First-principles data

chalcopyrite CuGaS2 was studied in r²SCAN, where its theoretical energy gap equals 1.2 eV. Measurements on it find a band gap of 2.46 eV (single crystal, 110 K, direct, A transition, E parallel c, stoichiometric yellow crystal, reflection).